First-principles data

rhombohedral bismuth iron oxide (space group R3c), at the lattice parameters of BiNiO₃
functional: DFT-PBE
mean distance to the nearest neighbour: 2.047 Å
mean distance from the Fe site to its 6 nearest neighbours: 1.981 Å

tetragonal PbCu₂S₂ (space group I4/mmm)
functional: AM05
energy of formation: -0.22 eV/atom

monoclinic ordered Ga₁.₅Al₀.₅O₃ (space group Cm), 2 GPa
functional: DFT-PBE
lattice constant a: 12.31 Å
lattice constant b: 3.046 Å
lattice constant c: 5.806 Å
density: 5.210 g/cm³
mean distance to the nearest neighbour: 1.847 Å
shortest distance from Al to its first shell of neighbours: 1.786 Å

cubic VCl (space group Fm3̄m)
functional: DFT-PBEsol
remark: not the ground state
net moment: 1.68 μB/atom